First-principles data

r2SCAN meta-GGA predicts that monoclinic Sr2Ir3O8 (space group C2/m) has a modulus of elasticity in shear of 41 GPa and a modulus of elasticity in tension of 111 GPa.